| compound | space group | system | theory | remark | result |
|---|---|---|---|---|---|
| trigonal ordered In0.5Al0.5N | P3m1 | C-for-N substitution (next to 3 Al and 1 In), sublattice concentration 1/18 | MACE-MPA-0 (machine-learned potential) | - | substitution energy 2.85 eV |
| 1T-SnSe2 | P-3m1 | sheet, 2 layers | PBE+D3 | - | cleavage energy 0.33 J/m² |
| GaBAs2 | R3m | Sn substituting for Ga, 1 in 7 | LDA | doubtful: it includes the strain energy of another functional's geometry | substitution energy 1.78 eV |
| Ge3Si | P-6m2 | neutral Ge vacancy (next to 1 Ge and 3 Si), 32-atom cell, Si-rich | vdW-DF-cx | doubtful: it includes the strain energy of another functional's geometry | formation energy 2.84 eV |
| tetragonal Sr2TiNbO6 | P4/mmm | As-for-O substitution (next to 2 Ti), 16.7% As substitution | LDA (VWN) | - | density of states within about 0.4 eV of the Fermi level 0.088 states/eV per atom |
| orthorhombic AuCuSn2 | Imm2 | - | PET-OMat-S (machine-learned potential) | - | shear modulus (Hill average) 27.76 GPa; Young's modulus (Hill average) 74.19 GPa; Poisson's ratio (Hill average) 0.336; longitudinal speed of sound in a polycrystal 3.437 km/s; transverse speed of sound in a polycrystal 1.707 km/s; elastic Debye temperature 204.5 K |
| β1-NiZn | - | (110) facet, 5.7 Å thick layer | r²SCAN | - | density of states within about 0.2 eV of the Fermi level 0.495 states/eV per atom |
| InGaBAlP4 | Pm | - | SCAN | - | mean electron effective mass 0.46 electron masses |
| rhombohedral ordered Mg0.75Zn0.25O | R-3m | N-for-O substitution (next to 6 Mg), sublattice concentration 1/36 | r²SCAN | - | net spin moment of the cell 1 μB; largest spin moment on one atom 0.626 μB |
| cubic ordered Cs0.25Rb0.75 | Fm-3m | (110) facet, 4.0 Å thick layer | PBEsol | - | work function 2.22 eV |
| tetragonal Ta2RuCo | P4/mmm | - | r²SCAN | not the ground state | density of states within about 0.2 eV of the Fermi level 0.553 states/eV per atom; mean Fermi velocity 3.828 10⁵ m/s; spin polarisation near the Fermi level 12.51 %; largest spin moment on one atom 1.708 μB |
| orthorhombic ordered Ba0.5Ca1.5ZnN2 | Amm2 | O-for-N substitution (site 2 of 4), sublattice concentration 1/12 | PBE | - | substitution energy -2.72 eV |
| orthorhombic Ru3Ni | Cmc21 | (110) facet, 4.5 Å thick layer | MACE-MPA-0 (machine-learned potential) | - | surface energy 2.71 J/m² |
| trigonal ordered Si0.25Ge0.75O2 | P3 | - | MACE-MPA-0 (machine-learned potential) | - | volume 17.8 Å³ per atom |
| trigonal TiVMo6N8 | P-3m1 | - | PBEsol | - | volume 9.6 Å³ per atom |
| cubic CsRbSnBr6 | F-43m | neutral Rb monovacancy, cell size N_atoms = 36 | PBEsol | - | net spin moment of the cell 0.958 μB; largest spin moment on one atom 0.031 μB |
| MoWSe4 | P-6m2 | As substituting for Se (next to 3 Mo), 1 in 16 | LDA | doubtful: it includes the strain energy of another functional's geometry | substitution energy 1.43 eV |
| trigonal ordered CdSe0.5Te0.5 | P3m1 | - | LDA | - | calculated band gap 0.19 eV |
| monoclinic BiSbTe3 | C2/m | nanosheet, 1L | r²SCAN+rVV10 | doubtful: it includes the strain energy of another functional's geometry | formation energy -0.14 eV per atom |
| zinc-blende CdO | - | (110) facet, 10.8 Å thick layer | r²SCAN | - | ionization potential 5.92 eV |
| monoclinic LaYO3 | C2/m | (010) facet, 3.8 Å thick layer | PBEsol | - | surface energy 0.99 J/m² |
| Mg3Au | P63/mmc | (0001) surface, 12.8 Å film | AM05 | doubtful: it includes the strain energy of another functional's geometry | surface energy 0.93 J/m² |
| rhombohedral InAlO3 | R3c | - | MACE-MPA-0 (machine-learned potential) | - | elastic constant C44 84.39 GPa; highest zone-centre vibration of the computed cell 649.8 cm⁻¹; Poisson's ratio (Hill average) 0.269; longitudinal speed of sound in a polycrystal 6.954 km/s; transverse speed of sound in a polycrystal 3.909 km/s; elastic Debye temperature 590.3 K |
| GaBP2 | P-4m2 | (100) surface, 15.8 Å film | LDA | - | electron affinity 4.77 eV |